DFT results

| Crystal | Method | Remark | Reaction energy E_rxn, non-interacting separate adsorbates [eV] |
|---|---|---|---|
| the reaction cyclo[C(CH2CH3)CH2CH2CH2CHCH]* → cyclo[C(CH2CH3)CH2CH2CHCHCH]* + H* on Ru(10-11) | rev-vdW-DF2 | not checked against measurements | -0.56 |